DFT results

- orthorhombic Fe2Pt3PdNi2 (Cmmm, No. 65): EAM (force field) shear modulus (VRH average) 54.52 GPa, Hill-averaged Young's modulus 150.2 GPa
- monoclinic TiVTe4 (P2/m, No. 10): MACE-MPA-0 (machine-learned potential) (remark: doubtful: it includes the strain energy of another functional's geometry) E_f -0.50 eV atom⁻¹
- monoclinic Sb4S3Te3 (Cm, No. 8): PBE+D3(BJ) E_f -0.19 eV atom⁻¹
- tetragonal Pb2ZrTiO6 (P4mm, No. 99), neutral missing oxygen atom (v_{O}) (next to 1 Zr), 30-atom cell: HSE06 computed largest Eg near the Fermi energy 1.659 eV, computed energy separation between the highest filled and lowest empty states 1.627 eV
- trigonal VTaNbC3 (P3m1, No. 156), neutral antisite vanadium on the niobium sublattice, 24-atom cell: PBEsol density of states within about 0.4 eV of the Fermi energy 0.420 states/eV per atom
- tetragonal Sr2SeS (P4/mmm, No. 123): PBEsol shear modulus (VRH average) 31.67 GPa, Hill-averaged Young's modulus 78.14 GPa, energy of mixing ΔE_mix (reference states: SrSe and SrS, both in space group Fm-3m) 14.24 meV per atom, Poisson's ratio (Hill) 0.234, polycrystalline longitudinal elastic wave velocity vl 4.659 km/s, speed of sound (shear waves, polycrystal) 2.746 km/s
- brookite TiO2 (Pbca), (010) surface, 13.8 Å film: PBEsol surface energy σ 1.04 J m⁻²; vs experiment: TiO2 (brookite, Pbca): mean surface energy 1 J/m² (calorimetry)
- monoclinic In3Al2PAs4 (Cm, No. 8), aluminum-site gallium (Ga_{Al}) (site 2 of 2), 1 in 6: PBEsol lattice parameter a 7.204 Å, unit-cell edge length b 4.160 Å, cell length c 17.16 Å, doped-site bond distance d_avg, averaged over the 4 nearest neighbours 2.498 Å, relative change in mean atomic volume -0.010 %